4H-SiC (space group No. 186), C(i)–Mg(Si) pair, 4H polytype, charge +1, spin 1/2, on the quasi-cubic site of Si, about Cs symmetry, nucleus: C with 4 Si at 1.88 to 1.89 Å, 4.14 Å from the atom with the most spin / DD-PBE0 on HSE06 geometries / ¹³C isotropic hyperfine parameter a_iso 19.8 MHz / b(¹³C) (where A∥ = a + 2b) 3.46 MHz / N↑ − N↓ in the atom's Voronoi cell 0.033 electrons
diamond (C), point defect Ag(C), charge +1, spin 1, about C3v symmetry, nucleus: C with 3 C at 1.50 Å and 1 Ag at 1.90 Å, 3.03 Å from the atom with the most spin / r2SCAN on HSE06 geometries (remark: in a test radical the isotropic part was over 25% off the all-electron value) / ¹³C isotropic hyperfine parameter a_iso -6.26 MHz / b(¹³C) (where A∥ = a + 2b) -3.56 MHz
beta-Ga2O3 (space group No. 12), Ca(Ga)–C(O) pair, charge 0, spin 1/2, on the O site with 3 Ga at a mean 1.91 Å and the Ga site with 6 O at a mean 2.00 Å, about C1 symmetry, nucleus: C with 1 O at 1.42 Å, 2 Ga at 1.95 to 2.06 Å and 1 Ca at 2.58 Å, part of the defect and with the most spin / HSE06 / ¹³C isotropic hyperfine parameter a_iso 95.3 MHz / b(¹³C) (where A∥ = a + 2b) 67.4 MHz / N↑ − N↓ in the atom's Voronoi cell 0.713 electrons / s-orbital spin population in the atom's PAW sphere 0.026 electrons / local p-channel spin population (PAW-sphere projection) 0.361 electrons
Si2N2O (space group Cmc21), C on N's site next to O on N's site, charge +1, spin 1/2, about C1 symmetry, nucleus: C with 3 Si at 1.79 to 1.82 Å, part of the defect and with the most spin / PBEsol on HSE06 geometries / ¹³C isotropic hyperfine parameter a_iso 48.9 MHz / b(¹³C) (where A∥ = a + 2b) 61.5 MHz / N↑ − N↓ in the atom's Voronoi cell 0.727 electrons